Simulation summary

At the PET-OMat-S (machine-learned potential) level, monoclinic Zn2Pt4Sc3 in C2/m, No. 12 shows a lowest zone-center optical phonon frequency (negative if imaginary) of 48.89 cm⁻¹.
At the DFT (r2SCAN) level, rhombohedral W2ZnLu2Pb2O12 in R-3, No. 148 (with the lattice vectors of Pb2La2ZnW2O12) shows a computed E_gap of 3.03 eV.
According to DFT (r2SCAN), GeSi10C5 in P3m1 (at 16 GPa) has an average DOS within approximately ±0.4 eV of the Fermi level of 0.228 states/eV per atom.
According to rMS-RPBEl, BaRhSi in P213 (-1% biaxial strain in the (110) plane) has an average DOS within approximately ±0.4 eV of the Fermi level of 0.683 states/eV per atom.
At the MS-PBEl level, orthorhombic Ag2AsOF5 in Imm2, No. 44 shows a formation energy of -1.35 eV per atom.
According to optB88-vdW, rhombohedral ordered In0.6Al0.4As in R3m, No. 160 (with the lattice vectors of In3Al2Sb5) has a computed E_gap of 0.00 eV.
At the DFT-PBEsol level, gahnite (Al2ZnO4) ((111) plane strained biaxially by +3.6%) shows a computed E_gap of 3.22 eV.
At the DFT (r2SCAN) level, tetragonal Cu2Ag2Co3 in I4mm, No. 107 shows a unit-cell edge length a of 2.691 Å, a lattice parameter c of 25.20 Å, a ρ_calc of 9.456 g cm⁻³ and a mean NN distance of 2.517 Å.
According to DFT-PBEsol, orthorhombic Sn3Cu2Ag2Pd5 in Imm2, No. 44 (ε_[001] = +2.4%, uniaxial) has a computed E_gap of 0.00 eV.
According to hybrid DFT (HSE06), orthorhombic Al2PdFe2B2 in Cmmm, No. 65 has a computed E_gap of 0.00 eV.
According to DFT-PBEsol, orthorhombic Co3FeGe in Cmcm, No. 63 (under an applied pressure of 4 GPa) has a net spin moment of 1.26 μB per atom.
At the DFT-PBEsol level, ZrNb2SiC4 in R3m shows a formation energy of -0.35 eV per atom.
At the DFT-PBEsol level, Li3AcAs2 in P-3m1 shows a V/N of 19.9 Å³ per atom.
According to MVS, tetragonal Mo2TaB2 in P4/mbm, No. 127 ((001) plane strained biaxially by +1.6%) has a computed E_gap of 0.00 eV.
At the hybrid DFT (HSE06) level, cubic BiTi in P213, No. 198 shows a bulk modulus K of 101 GPa.
According to rev-vdW-DF2, triclinic Sc2Si4O11 in P-1, No. 2 (ε_[100] = -0.8%, uniaxial) (remark: doubtful) has a direction-averaged hole mass m_h (harmonic mean) of 5.902 m_0.
At the DFT (LDA) level, tetragonal ZnNi2Ti in P4/mmm, No. 123 shows a V/N of 11.9 Å³ per atom.
According to r2SCAN+D3(BJ), VPt2Te6 in P-3m1 has an average DOS within approximately ±0.2 eV of the Fermi level of 0.469 states/eV per atom, a spin polarisation of the electronic states near the Fermi level of 58.14 % and a largest on-site spin moment of 2.068 Bohr magnetons.
According to DFT-PBEsol, orthorhombic CuAgNi4 in Amm2, No. 38 has a lowest zone-center optical phonon frequency (negative if imaginary) of 116.6 cm⁻¹.
At the r2SCAN+rVV10 level, HfTiS2Se2 in Cm (remark: doubtful: the gap is so narrow that the bands may be inverted) shows an effective mass of electrons of 0.49 m_0.
At the GW (G0W0 from r2SCAN) level, monoclinic SnH4 in C2/c, No. 15 shows a computed E_gap of 7.59 eV.
According to vdW-DF2, cubic FeLuSr2O6 in Fm-3m, No. 225 has an isotropic shear modulus μ (Hill approximation) of 58.45 GPa, a Young's modulus (Voigt–Reuss–Hill average) of 153.3 GPa, a second-order elastic constant C11 of 219.7 GPa, a second-order elastic constant C12 of 93.15 GPa, a second-order elastic constant C44 of 55.44 GPa and a largest on-site spin moment of 2.296 Bohr magnetons.
According to DFT (r2SCAN), Mn2Pt3Pd3 in P1 has an average DOS within approximately ±0.4 eV of the Fermi level of 0.758 states/eV per atom and a largest on-site spin moment of 3.888 Bohr magnetons.
According to rVV10, Ge4H8N2S2 in C2/c has an effective mass of electrons of 0.60 m_0.